First-principles data

Calculations on substitutional Cl on the Se site (site 2 of 2) in Y5SbSe4 (C2/m) (1 in 20) with r2SCAN yield a mean density of states in a window of roughly ±0.4 eV centred on EF of 0.476 states/eV per atom.
Calculations on the neutral Zn vacancy (next to 1 As and 3 Br) in Zn3AsBr2I (Pm) (28-atom cell) with PBEsol (remark: doubtful: the moment doesn't fit the electron count, so bands are partly filled on this k-mesh) yield a total spin magnetic moment of the cell of 1.345 μB and a maximum site-projected spin moment of 0.440 μB.
With HISS, we obtain for ordered HfS1.5Se0.5 (P2_1/m) a calculated lowest direct bandgap of 1.976 eV and a directional harmonic mean hole mass ⟨1/mh*⟩⁻¹ of 0.340 m_e.
With HSE06, we obtain for the lanthanum tin oxide La2Sn2O7 (Fd-3m) a calculated largest energy gap near the Fermi level of 4.399 eV and a calculated gap between the highest occupied and lowest unoccupied levels of 4.399 eV. Experimentally, La2Sn2O7 (Fd-3m) has an optical gap of 3.93 eV (cubic, hydrothermal powder, 13 nm crystallites, from absorption edge, UV-vis diffuse reflectance).
Calculations on In4GeSb2Se (Fmm2) with r2SCAN yield an a-axis lattice constant of 9.010 Å, a cell length b of 9.020 Å, a lattice constant c of 12.79 Å, a density of 5.460 g/cm3, an avg. NN distance rNN of 2.699 Å and a mean interatomic distance between selenium and its 4 nearest neighbouring atoms of 2.798 Å.
Calculations on substitutional Cu on the Ta site in tantalum arsenide TaAs (I4_1md) (1 in 18) with HSE06 yield a calculated gap between the highest occupied and lowest unoccupied levels of 0.000 eV.
With LDA, we obtain for the (10-10) facet of Sc-Ru-Ir-Al compound Sc3Ru2IrAl3 (P-62m) (5.9 Å film) a mean density of states in a window of roughly ±0.2 eV centred on EF of 0.579 states/eV per atom.
Calculations on ordered Mg0.5Cd0.5Te (I-42d) with HSE06 yield a directional harmonic mean hole mass ⟨1/mh*⟩⁻¹ of 0.336 m_e, a GH of 14.04 GPa, a Hill-averaged Young's modulus of 37.53 GPa, an elastic constant C11 of 49.54 GPa, an elastic constant C12 of 32.33 GPa and an elastic constant C13 of 32.45 GPa.
With LDA, we obtain for the magnesium silver aluminum sulfide Mg2AgAlS4 (I-42m) an average electron effective mass of 0.23 m_e.
Calculations on the yttrium scandium gallium nitride Y2Sc2GaN5 (R3m) with vdW-DF3-opt1 yield a calculated largest energy gap near the Fermi level of 0.377 eV and a calculated gap between the highest occupied and lowest unoccupied levels of 0.377 eV.
With r2SCAN, we obtain for the neutral O vacancy in Sc8C3O (R-3m) (48-atom cell, from the pure elements) an E_f of 7.02 eV.
With PBEsol, we obtain for the Ti-Pd-Zn-Al compound TiPdZnAl (F-43m) a mean density of states in a window of roughly ±0.2 eV centred on EF of 0.529 states/eV per atom, an average band velocity magnitude at EF of 3.913 10⁵ m/s, a GH of 40.53 GPa, a Hill-averaged Young's modulus of 111.3 GPa, an elastic constant C11 of 161.4 GPa and an elastic constant C12 of 138.9 GPa.
With r²SCAN-L, we obtain for a neutral Ca-on-Ga antisite (site 2 of 3) in Ca-Cu-Zn-Ga compound Ca2Cu3ZnGa4 (P-4m2) (30-atom cell, from the pure elements) (remark: doubtful: it includes the strain energy of another functional's geometry) an E_f of 1.20 eV.
With r2SCAN, we obtain for a neutral Ge self-interstitial in Y2Pt4Ge3Si (P-4m2) (30-atom cell, from the pure elements) an E_f of 2.49 eV.
With r²SCAN+SOC, we obtain for a neutral Mg-on-Al antisite in Mg-Ga-Al compound MgGa2Al2 (I4/mmm) (45-atom cell) (remark: doubtful) a mean density of states in a window of roughly ±0.4 eV centred on EF of 0.253 states/eV per atom.
With PBEsol, we obtain for the Ca-Y-Zn compound Ca2YZn3 (P4/mmm) an atomic volume of 22.9 Å³/atom.
With HSE06, we obtain for Co2TeO3Cl2 (P2_1/m) a maximum site-projected spin moment of 2.662 μB.
Calculations on the (100) facet of tin platinum oxide SnPtO4 (Cmmm) (9.8 Å film) with LDA (remark: doubtful: it includes the strain energy of another functional's geometry) yield a specific surface energy of 1.84 J m-2.
Calculations on the (100) facet of calcium scandium selenide CaScSe2 (P4/nmm) (7.9 Å film) with r2SCAN yield a calculated band-gap energy of 0.00 eV.
With r²SCAN+D3(BJ)-ATM, we obtain for the Sr-Hf-Cu-Al compound SrHfCu4Al2 (P-6m2) a mean density of states in a window of roughly ±0.4 eV centred on EF of 0.436 states/eV per atom.
With r2SCAN, we obtain for substitutional Ga on the Si site in In2Si2O7 (Fd-3m) (1 in 8) a total spin magnetic moment of the cell of 1 μB and a maximum site-projected spin moment of 0.107 μB.
Calculations on a neutral Te vacancy (site 2 of 8) in SnGeSb4Te8 (Pm) (28-atom cell, from the pure elements) with MACE-MPA-0+D3(BJ) (machine-learned potential) yield an E_f of 1.45 eV.
Calculations on the (11-20) surface of BaCo2F6 (P-31m) (5.3 Å film) with HSE06 yield a maximum site-projected spin moment of 2.653 μB.
With TM, we obtain for neutral Cu in an interstitial position in tantalum vanadium oxide TaVO5 (Pmc2_1) (28-atom cell) a total spin magnetic moment of the cell of 1 μB and a maximum site-projected spin moment of 0.537 μB.